Simulation summary

Compound & Symmetry & Functional & Computed electronic band gap [eV] \\
\hline
WCoNi2Si5 & Imm2 & PBEsol & 0.0 \\
AgCdAlTe$_{3}$ & Cm, #8 & DD-PBE0 & 1.0 \\